First-principles data

Calculations on Al on the Zn site (Al_Zn) in La3ZnAlS7 in P63 with HSE yield an ε(+/0) − Ev of 2.38 eV, an Ec − ε(+/0) of 0.93 eV, an ε(0/-) − Ev of 2.60 eV and an Ec − ε(0/-) of 0.71 eV.